First-principles data

Cd2SSe [R-3m] was studied in PW91 (remark: doubtful), where its DOS within ~0.2 eV of EF equals 0.107 states/eV per atom.
Within DFT (PBEsol), hcp Cd [P63/mmc] (-4.5% biaxial strain in the (10-10) plane, other dimensions held) is found to have a DOS within ~0.2 eV of EF of 0.231 states/eV per atom and a half-trace of the in-plane stress tensor (compression negative) of -8.585 GPa.
AlCuOSe [R3m] was studied in optB88-vdW+U, where its DOS within ~0.2 eV of EF equals 0.225 states/eV per atom and its mean carrier speed at the Fermi energy equals 4.870 10⁵ m/s.
Within DFT (PBE), hafnium vanadium silicide (HfVSi2) [Pmmm] is found to have a DOS within ~0.2 eV of EF of 0.735 states/eV per atom, a mean carrier speed at the Fermi energy of 3.823 10⁵ m/s, a G_VRH of 56.90 GPa, an E_Hill of 150.1 GPa, a VRH Poisson's ratio of 0.319 and a vL (polycrystal) of 5.258 km/s.
Within LAK, zincblende hafnium nitride is found to have a DOS within ~0.2 eV of EF of 0.289 states/eV per atom and a mean carrier speed at the Fermi energy of 8.015 10⁵ m/s.
Within rev-vdW-DF2, tin germanide (SnGe) [F-43m] (remark: doubtful) is found to have a DOS within ~0.2 eV of EF of 0.064 states/eV per atom.
CHfNZr [P4/mmm] (at 4.5 GPa) was studied in DFT (PBEsol), where its DOS within ~0.2 eV of EF equals 0.231 states/eV per atom and its mean carrier speed at the Fermi energy equals 8.584 10⁵ m/s.
Within DFT-LDA, GeSi2Sn2 [Imm2] (+2.4% uniaxial strain along [100], other dimensions held) is found to have a DOS within ~0.2 eV of EF of 0.048 states/eV per atom, an E_strain of 5.507 meV/atom and a uniaxial stress (tension positive) of 2.848 GPa.
Within DFT (r2SCAN), hafnium titanium nitride (HfTiN2) [P4/mmm] (on the lattice of HfZrN2) is found to have a DOS within ~0.2 eV of EF of 0.478 states/eV per atom and a mean carrier speed at the Fermi energy of 6.495 10⁵ m/s.
Within PBE+D3(BJ), HfTaS3Se [P3m1] is found to have a DOS within ~0.2 eV of EF of 0.368 states/eV per atom, a G_VRH of 32.79 GPa, an E_Hill of 78.68 GPa, a C11 of 149.0 GPa, a C12 of 29.53 GPa and a C13 of 8.94 GPa.
Within DFT (PBEsol), zirconium vanadium palladium silicide (ZrVPd2Si4) [P4/mmm] is found to have a DOS within ~0.2 eV of EF of 0.514 states/eV per atom.
orthorhombic tungsten diphosphide (+2.4% uniaxial strain along [100]) was studied in DFT (PBE), where its DOS within ~0.2 eV of EF equals 0.191 states/eV per atom.
RhCo [R-3m] was studied in DFT (r2SCAN), where its DOS within ~0.2 eV of EF equals 1.029 states/eV per atom, its mean carrier speed at the Fermi energy equals 4.235 10⁵ m/s, its near-EF spin polarization equals -62.13 % and its highest spin magnetic moment among all atomic sites equals 2.115 Bohr magnetons.
GeNbSiTi [Pmm2] (+1% biaxial strain in the (001) plane) was studied in DFT (PBE), where its DOS within ~0.2 eV of EF equals 0.560 states/eV per atom, its E_strain equals 3.148 meV/atom and its half-trace of the in-plane stress tensor (compression negative) equals 3.002 GPa.
tantalum tungsten carbide (TaWC2) [P3m1] was studied in DFT (PBEsol), where its DOS within ~0.2 eV of EF equals 0.590 states/eV per atom and its mean carrier speed at the Fermi energy equals 3.719 10⁵ m/s.
Within DFT (PBEsol), CuNi3Zn4 [I4/mmm] (+0.8% biaxial strain in the (001) plane) is found to have a DOS within ~0.2 eV of EF of 0.400 states/eV per atom, an E_strain of 0.510 meV/atom and a half-trace of the in-plane stress tensor (compression negative) of 0.800 GPa.
indium iron oxide (InFeO3) [R3c] (spins ferromagnetic) was studied in WC, where its DOS within ~0.2 eV of EF equals 0.636 states/eV per atom, its near-EF spin polarization equals -59.05 % and its highest spin magnetic moment among all atomic sites equals 2.420 Bohr magnetons.
Ba3Al2Si2 [Immm] (+3% biaxial strain in the (010) plane) was studied in DFT (r2SCAN), where its DOS within ~0.2 eV of EF equals 0.402 states/eV per atom.
titanium iridium nickel silicide (TiIr2NiSi4) [Pm] (+2.25% shear strain between [100] and [010]) was studied in DFT (PBE), where its DOS within ~0.2 eV of EF equals 0.562 states/eV per atom, its E_strain equals 0.679 meV/atom and its shear stress τ equals 0.661 GPa.
titanium molybdenum nitride (TiMo3N4) [P2/m] was studied in DFT (PBE), where its DOS within ~0.2 eV of EF equals 0.449 states/eV per atom.
rock-salt TiN [Fm-3m] (+3% uniaxial strain along [001], other dimensions held) was studied in DFT (PBEsol), where its DOS within ~0.2 eV of EF equals 0.418 states/eV per atom, its mean carrier speed at the Fermi energy equals 7.089 10⁵ m/s, its E_strain equals 15.53 meV/atom and its uniaxial stress (tension positive) equals 16.51 GPa.
GeNbSi3W [Cm] (at 2 GPa) was studied in DFT (PBEsol), where its DOS within ~0.2 eV of EF equals 0.257 states/eV per atom.
Within PBE+SOC, hcp Hf [P63/mmc] is found to have a DOS within ~0.2 eV of EF of 0.801 states/eV per atom.
Within SCAN, vanadium molybdenum oxide (V3MoO6) [R3] (+2.4% biaxial strain in the (0001) plane) is found to have a DOS within ~0.2 eV of EF of 0.677 states/eV per atom, a near-EF spin polarization of 31.34 % and a highest spin magnetic moment among all atomic sites of 1.934 Bohr magnetons.